Crystal  Case  Functional  Remark  Formation energy at the most stable site (charge -1, as a hydroxyl beside two trapped electrons) [eV]
interstitial hydrogen in amorphous indium gallium zinc oxide (In:Ga:Zn = 1:2:1)  171-atom model no. 4, E_F = E_CBM, chemical potential from ½H₂  DD-PBE0  a learned potential made the glass; not checked against measurements  -0.14